HISS+SOC run on AgTeI [No. 12], (0 1 0) surface plane, 10.5 Å thick (remark: doubtful: it includes the strain energy of another functional's geometry) finished: surface energy = 0.37 J m⁻²